DFT results

ZrTiSn (space group I4/mmm) / r2SCAN meta-GGA / DOS at the Fermi level: 0.53 per eV per atom